First-principles data

Bis(ethylcyclopentadienyl)ruthenium adsorbed on a full inhibitor layer of acetylacetone (enol) (bound by Hacac → C5H7O2* + ½ H2; 3.3 per nm²) on bare Mo(110) (1.54 nm² cell) was studied in r2SCAN+rVV10, where its minimum molecule–inhibitor H–H distance equals 2.19 Å, its vertical distance of the precursor's Ru above the undisturbed layer's highest heavy atom equals 2.9 Å and its net charge of the adsorbed molecule by Bader charge analysis equals 0.00 e.

Within r2SCAN+rVV10, (1-ethyl-1,4-cyclohexadiene)(ethylbenzene)ruthenium adsorbed on a full inhibitor layer of acetic acid (bound by AcOH → C2H3O2* + ½ H2; 7.6 per nm²) on Ru(0001) (clean surface) (1.57 nm² cell) is found to have a minimum molecule–inhibitor H–H distance of 2.33 Å, a vertical distance of the precursor's Ru above the undisturbed layer's highest heavy atom of 4.9 Å and a net charge of the adsorbed molecule by Bader charge analysis of 0.01 e.

Within r2SCAN+rVV10, tetrakis(dimethylamido)hafnium adsorbed on a full inhibitor layer of butylphosphonic acid (bound by BuPO3H2 + OH* → PC4H10O3* + H2O; 5.6 per nm²) on Cu2O(100) with 5.6 bridging OH per nm² (a model of copper's native oxide) (1.43 nm² cell) is found to have a minimum molecule–inhibitor H–H distance of 2.24 Å, a vertical distance of the precursor's Hf above the undisturbed layer's highest heavy atom of 4.1 Å and a net charge of the adsorbed molecule by Bader charge analysis of 0.01 e.

(cyclopentadienyl)tris(dimethylamido)hafnium adsorbed on a full inhibitor layer of benzenethiol (bound by PhSH + NH2* → C6H5S* + NH3; 3.4 per nm²) on a-Si3N4 with 4.3 NH2/nm² and 4.3 NH/nm² (1.16 nm² cell) was studied in r2SCAN+rVV10 (remark: one patch of a glass that a learned potential made; the slab has a lower form), where its minimum molecule–inhibitor H–H distance equals 2.22 Å, its vertical distance of the precursor's Hf above the undisturbed layer's highest heavy atom equals 2.1 Å and its net charge of the adsorbed molecule by Bader charge analysis equals 0.00 e.

Tricarbonyl(1,3-cyclohexadiene)ruthenium adsorbed on a full inhibitor layer of pyridine (bound by pyridine → C5H4N* + ½ H2; 4.5 per nm²) on bare TiN(100) surface (1.78 nm² cell) was studied in r2SCAN+rVV10 (remark: its electronic state is in doubt), where its minimum molecule–inhibitor H–H distance equals 2.17 Å, its vertical distance of the precursor's Ru above the undisturbed layer's highest heavy atom equals 3.8 Å and its net charge of the adsorbed molecule by Bader charge analysis equals -0.02 e.

Tetrakis(dimethylamido)hafnium adsorbed on a full inhibitor layer of acetylacetone (enol) (bound by Hacac + OH* → C5H7O2* + H2O; 3.1 per nm²) on OH-terminated amorphous Ta2O5 (4.7 OH nm⁻²) (1.27 nm² cell) was studied in r2SCAN+rVV10 (remark: one patch of a glass that a learned potential made; the slab has a lower form), where its minimum molecule–inhibitor H–H distance equals 2.09 Å, its vertical distance of the precursor's Hf above the undisturbed layer's highest heavy atom equals 0.6 Å and its net charge of the adsorbed molecule by Bader charge analysis equals 0.01 e.

Within r2SCAN+rVV10, tricarbonyl(trimethylenemethane)ruthenium adsorbed on a full inhibitor layer of acetylacetone (enol) (bound by Hacac + OH* → C5H7O2* + H2O; 3.0 per nm²) on hydroxylated monoclinic ZrO2 (-111) surface with a bridging OH density of 4.5 nm⁻² (1.33 nm² cell) is found to have a minimum molecule–inhibitor H–H distance of 2.18 Å, a vertical distance of the precursor's Ru above the undisturbed layer's highest heavy atom of 2.6 Å and a net charge of the adsorbed molecule by Bader charge analysis of -0.01 e.

Bis(ethylcyclopentadienyl)ruthenium adsorbed on a full inhibitor layer of butylphosphonic acid (bound by BuPO3H2 + H* → PC4H10O3* + H2; 5.1 per nm²), less one molecule per cell, on H-capped silicon (100)-(2×1) surface, one H on each atom of the dimers (1.18 nm² cell) was studied in r2SCAN+rVV10, where its minimum molecule–inhibitor H–H distance equals 2.15 Å and its vertical distance of the precursor's Ru above the undisturbed layer's highest heavy atom equals 1.3 Å.

Bis(cyclopentadienyl)dihydridomolybdenum adsorbed on a full inhibitor layer of acetylacetone (enol) (bound by Hacac → C5H7O2* + ½ H2; 2.7 per nm²) on bare W(110) (1.48 nm² cell) was studied in r2SCAN+rVV10, where its minimum molecule–inhibitor H–H distance equals 2.06 Å, its vertical distance of the precursor's Mo above the undisturbed layer's highest heavy atom equals 3.5 Å and its net charge of the adsorbed molecule by Bader charge analysis equals 0.00 e.

Within r2SCAN+rVV10, tetrakis(dimethylamido)hafnium adsorbed on a full inhibitor layer of acetylacetone (enol) (bound by Hacac + OH* → C5H7O2* + H2O; 3.6 per nm²), less one molecule per cell, on amorphous Al2O3 with 7.2 OH per nm² (1.11 nm² cell) (remark: one patch of a glass that a learned potential made; the slab has a lower form) is found to have a minimum molecule–inhibitor H–H distance of 2.00 Å, a vertical distance of the precursor's Hf above the undisturbed layer's highest heavy atom of 0.9 Å and a net charge of the adsorbed molecule by Bader charge analysis of 0.02 e.